InGaAl2O6 (P-3m1, #164), (10-10) slab, film thickness 8.2 Å by PBE+D3(BJ) (remark: doubtful: it includes the strain energy of another functional's geometry) -> specific surface energy 1.28 J m-2
BaSrLiReO6 (F-43m, #216) by SevenNet-l3i5 (machine-learned potential) -> formation energy from the elements -2.32 eV per atom